Q: What does TASK give for V_O near the a-Al2O3/bixbyite-In2O3(001) interface (2.5 Å inside c-In2O3 (bixbyite) from interface #2, site with 4 In neighbours) (remark: one site in one model; the same calculation in HSE06 missed its lab check)?
A: The +2/+1 transition level above the VBM of bixbyite In2O3 is 2.16 eV and the +1/0 transition level above the VBM of bixbyite In2O3 is 2.24 eV.